DFT results

Task: estimate the RPBE result for W self-diffusion along the Σ13 (431)[-111] symmetric tilt grain boundary in bcc W (remark: the same calculation in r2SCAN missed its lab check).
Answer: E_m(V_W) along [-111] 0.89 eV, E_m(V_W) along [2-57] 0.89 eV, W self-interstitial E_m ∥ [-111] 0.62 eV and W self-interstitial E_m ∥ [2-57] 0.62 eV

Q: What does DFT-LDA give for parallel-stacked bilayer WS₂ in AbA AbA registry (under 0.5 GPa of vertical compressive stress, atomic planes lettered upward, capitals mark anions) (remark: not checked against measurements)?
A: The stacking energy (enthalpy) relative to AbA BcB is 82.59 meV per unit cell and the interlayer separation measured between the facing planes of atoms is 3.568 angstrom.

Task: estimate the HSE06 on r2SCAN geometries result for an O atom (bonded to 2 In and 2 Ga; 3.27 Å from the defect) at an O vacancy (charge 0; the missing O was bonded to 1 In, 1 Ga and 2 Zn; nearest metals Ga at 1.5 Å, Zn at 1.7 Å, In at 2.3 Å, Zn at 2.6 Å and Zn at 3.3 Å) in amorphous InGaZnO4 (remark: such values missed their lab check; a learned potential made the glass).
Answer: oxygen-17 quadrupolar coupling C_Q 3.63 MHz

Q: What does r2SCAN meta-GGA give for a free-standing 1.58 nm diameter [111] nanowire of Al (space group Fm-3m) (85 atoms per repeat)?
A: The mean change in bond length after relaxation, relative to the as-cut structure is -0.7 % and the maximum transverse internuclear separation d_max in the wire is 14.7 angstrom.

Task: estimate the harmonic transition-state theory on rev-vdW-DF2 result for the reaction Rh(CH2CHCH2)3* → Rh(CH2CHCH2)2(CH2CHCH)* + H* on Rh(111) precovered with 5.1 H per nm² (1.57 nm² cell) (remark: this method missed its lab check on clean surfaces' barriers; any barrier to entering the layer is left out; may be too fast, as any rise to the separated fragments isn't counted).
Answer: log10(reaction probability per collision from the gas) at 300 °C, site blocking by the layer ignored 0.0

Task: estimate the r2SCAN meta-GGA result for a freestanding (111) thin film (t = 0.73 nm) of cubic molybdenum (space group Im-3m) (8-atomic-layer film with current flowing along [10-1] at 300 K) (remark: not checked against measurements).
Answer: ballistic conductance per unit width for a Fermi level shift of -0.2 eV 7.12 G₀/nm, ballistic conductance per unit width for a Fermi level shift of -0.1 eV 6.88 G₀/nm, ballistic conductance per unit width for a Fermi level shift of +0.1 eV 4.96 G₀/nm and ballistic conductance per unit width for a Fermi level shift of +0.2 eV 4.61 G₀/nm

Task: estimate the HSE06-D3(BJ)//r2SCAN+rVV10 result for the etch step CF3I(g) → CF3 (on 1 O) + I (on 2 Hf) (CF3I breaking its C-I bond) on HfO₂(001) (monoclinic phase, bare surface) (1.06 nm² surface cell) (remark: not checked against measurements; the surface is metastable, as it has a lower form).
Answer: E_ads before reaction (negative = bound) -0.80 eV and energy of the product relative to the separated reactants -3.37 eV

Task: estimate the BEEF-vdW on rescaled rev-vdW-DF2 geometries result for subsurface interstitial O under the Al/Ni-terminated NiAl(110) surface (the most weakly bound atom of an adsorbed layer of 10.0 O atoms/nm² (7 per cell), with the others left on the surface, most stable site 2.15 to 4.3 Å deep) (remark: the same calculation in rev-vdW-DF2 missed its lab check on pure metals).
Answer: relative energy vs. surface O 1.85 eV